Calculated properties

1. YHg [Pm-3m], (110) surface, 7.8 Å film: GGA-PBEsol specific surface energy 1.03 J/m2
2. Rb2Cd8As3P3 [P2/m]: SCAN (remark: doubtful) average DOS within approximately ±0.4 eV of the Fermi level 0.039 states/eV per atom
3. GaIn2As2Sb(11-20) surface [P3m1, #156], 4.3 Å slab: r²SCAN+D4 (remark: doubtful: it includes the strain energy of another functional's geometry) specific surface energy 0.46 J/m2
4. Al4PbSnO8 [Pm, #6]: SevenNet-0+D3(BJ) (machine-learned potential) cell volume per atom 14.2 Å^3/atom
5. Ni2MgP(100) surface [Pnma, #62], 9.6 Å slab: GGA-PBEsol average DOS within approximately ±0.2 eV of the Fermi level 0.411 states/eV per atom
6. NiCo2Si6(100) surface [I4/mmm, #139], 3.8 Å slab: LDA workfunction 4.88 eV
7. Ni(001) surface, 3.5 Å slab: GGA-PBE net magnetic moment μ 0.72 Bohr magnetons per atom
8. AlYSc2O6 [Cm, #8], Al_Sc^× (site 2 of 2), supercell size: 30 atoms, reference: pure elements: MACE-MPA-0+D3(BJ) (machine-learned potential) energy of formation 1.54 eV
9. BaCl2, film with its surfaces parallel to the (001) planes, with a thickness of about 9 Å: LDA E_vac − E_CBM 1.92 eV
10. 4H-Ag(10-10) surface [P63/mmc, #194], 7.4 Å slab: GGA-PBEsol computed band gap 0.00 eV [lab value: bulk Ag (phase not stated): band gap 0 eV (a metal, no gap)]
11. γ-SnF2(101) surface [P41212, #92], 8.6 Å slab: GGA-PBEsol ionization energy 5.89 eV
12. VNb5N3 [Cm, #8]: GGA-PBE average DOS within approximately ±0.2 eV of the Fermi level 0.455 states/eV per atom
13. Ni2GeSi [Pmn21]: GGA-PBE cell volume per atom 13.0 Å^3/atom
14. Bi2Sn2Ni3(110) surface [C2/m, #12], 11.6 Å slab: LDA (remark: doubtful: it includes the strain energy of another functional's geometry) specific surface energy 1.16 J/m2
15. SnSiO4 [Cmmm, #65], Bi_Si, doped at 1 in 4, biaxially strained by +1.5% in the (001) plane (tetragonal {001}): GGA-PBEsol (remark: doubtful) M_tot per cell 0.250 μB, largest local magnetic moment (spin contribution) 0.053 μB
16. CuAl2SiN4 [P-6m2], (11-20) surface, 7.9 Å film: GGA-PBE workfunction 5.15 eV
17. TiO2, film with its surfaces parallel to the (100) planes, around 9 angstroms thick, outermost oxygen swapped out for tellurium: GGA-PBEsol workfunction 4.69 eV
18. ScIn3Al2N6 [Cm], neutral N interstitial, 36-atom cell, from the pure elements: GGA-PBEsol energy of formation 2.60 eV
19. MgZnO2 [C2/m], neutral Mg-on-Zn antisite, 32-atom cell: HSE06@PBE computed widest gap in the density of states around EF 3.990 eV, computed highest occupied to lowest unoccupied eigenvalue gap 3.990 eV [lab value: Mg0.5Zn0.5O (alloy): band gap 4.5 eV (film)]
20. WTa2Si6 [C222, #21]: GGA-PBE bulk modulus B0 195 GPa
21. Si5C [P-6m2, #187], V_Si^× (site 1 of 5), 36-atom host supercell: r²SCAN mean outward displacement of first-shell atoms from the defect site 0.453 Å, greatest distance moved by any host atom 0.761 Å
22. GeSiO4 [Cc, #9], V_Ge^× (site 1 of 2), supercell size: 24 atoms, reference: pure elements: optB86b-vdW (remark: doubtful: it includes the strain energy of another functional's geometry) energy of formation 11.85 eV
23. Si2CGe [P3m1, #156]: AM05 computed band gap 0.00 eV
24. Zr2CN [P4/mmm], (110) surface, 9.2 Å film: GGA-PBEsol average DOS within approximately ±0.2 eV of the Fermi level 0.206 states/eV per atom
25. Zr4CN3 [Pmmm, #47]: GGA-PBEsol average DOS within approximately ±0.4 eV of the Fermi level 0.317 states/eV per atom
26. IrNa4O4(001) surface [I4/m, #87], 7.0 Å slab: GGA-PBEsol specific surface energy 0.51 J/m2
27. Al3GaAs4 [P2/m, #10]: PBE+D3(BJ) average DOS within approximately ±0.4 eV of the Fermi level 0.320 states/eV per atom
28. NbTaN2 [Amm2, #38], biaxially strained by +3% in the (11-20) plane: GGA-PBE cell length a 5.766 Å, cell parameter along the b axis 2.926 Å, unit cell dimension c 5.309 Å
29. Pb6S3SeTe2(100) surface [C2/m, #12], 13.2 Å slab: PET-MAD-S 1.6 (machine-learned potential) specific surface energy 0.27 J/m2
30. CrN [I4/mmm, #139]: GGA-PBEsol cell length a 2.883 Å, unit cell dimension c 4.062 Å
31. In2SeS [P-3m1, #164], freestanding sheet, layer number N = 1: r²SCAN+D4 (remark: doubtful) E_vac − E_CBM 4.40 eV
32. SnWSe4 [P-6m2, #187]: r²SCAN+rVV10 average DOS within approximately ±0.4 eV of the Fermi level 0.187 states/eV per atom